Computed values

LuAgTe2 (space group I4/mcm)
functional: DFT (PBEsol)
volume: 23.5 Å3/atom